Computed values

| formula | symmetry | case | method | near-Fermi-level density of states (DOS, window half-width ≈ 0.4 eV) [states/eV per atom] |
|---|---|---|---|---|
| HfIrRh₂ | P4/mmm, #123 | - | r2SCAN | 0.791 |
| Sr₂Al₃Sn | R3̄m, #166 | Ca_Sr center, 1 in 8 | HSE06 | 0.329 |
| TaMoCuAl₈ | Cm, #8 | neutral Mo_Al center (next to 7 Al, 3 Cu and 2 Mo), 33-atom cell | r²SCAN+SOC | 0.318 |
| La3Ir2 | R-3 | Sr substituting for La (10-fold site), 5.56% Sr | r²SCAN+SOC | 0.717 |
| Sr₃MgN | R3̄m, #166 | - | r²SCAN+D4 | 0.740 |
| monoclinic Nb₆C₅ | - | Na_Nb center (site 1 of 2), 1 in 18 | SG4 | 0.303 |
| CaMg₃Zn₈ | Cm, #8 | Cd_Mg center (next to 3 Ca, 1 Mg and 12 Zn), 1 in 9 | HSE06 | 0.267 |
| MgTi5Ni6 | C2/m | Sc substituting for Ti (site 2 of 3), 1 in 10 | PBEsol | 0.992 |